First-principles data

Q: What does DFT-r2SCAN give for Hf3Ti3CoSeS (P-6) (-0.8% biaxial strain in the (0001) plane)?
A: The N(E) within ~0.2 eV of E_F is 0.560 states/eV per atom, the elastic strain energy is 1.544 meV/atom and the avg. in-plane stress (+ = tension) is -2.038 GPa.

Task: estimate the SevenNet-0 (machine-learned potential) result for Co4Ir2MoW (Amm2).
Answer: bulk modulus B_0 267 GPa

Task: estimate the DFT-HSE06 result for ZnMnLa2As2S2 (P-4m2).
Answer: maximum spin magnetic moment on a single atom 4.237 μB

Task: estimate the SevenNet-0 (machine-learned potential) result for LiHF2 (R-3m).
Answer: elastic modulus C44 8.73 GPa and Hill-averaged Poisson ratio 0.309

Q: What does DFT-PBEsol give for CmS2 (P2_1/m) (+0.8% uniaxial strain along [001])?
A: The mean atomic volume is 19.6 Å3/atom.

Task: estimate the DFT-HSE06 result for double perovskite WCdBa2O6.
Answer: mean atomic volume 14.6 Å3/atom

Task: estimate the DFT (LDA) result for IrU2C2 (I4/mmm).
Answer: formation enthalpy -0.23 eV/atom

Q: What does DFT-r2SCAN give for InHgPdPt (Pmmm)?
A: The mean atomic volume is 17.6 Å3/atom.

Task: estimate the DFT-HSE06 result for Ti2FeSi2 (Immm).
Answer: theoretical bandgap energy 0.00 eV

Q: What does DFT-PBEsol give for In2Ni3AgZr2 (P-4m2) (-3% uniaxial strain along [001])?
A: The mean atomic volume is 16.0 Å3/atom.

Task: estimate the HISS result for MnTl3Cl5 (I4/mcm).
Answer: lowest zone-center optical phonon frequency (negative if imaginary) -38.27 cm^-1

Q: What does DFT-r2SCAN give for HfBaSb2O8 (P-3m1)?
A: The calculated density is 5.342 g cm⁻³, the ⟨d_NN⟩ is 1.965 Å and the lattice parameter along the a axis is 5.797 Å.

Q: What does rVV10 give for Mo2VSe2Te4 (P3m1)?
A: The mean atomic volume is 25.4 Å3/atom.

Q: What does DFT-PBEsol give for CeLi2In (P4/mmm)?
A: The Debye temperature from elastic constants is 262.1 K.

Q: What does DFT-PBEsol give for Bi4Pt4Zr2Hf (C2)?
A: The mean atomic volume is 24.1 Å3/atom.

Q: What does HSE06+D3 give for Pt2HfS2Se4 (P3m1) (-2.4% biaxial strain in the (0001) plane)?
A: The ε_zz (z normal to the (0001) plane) is 3.565 %.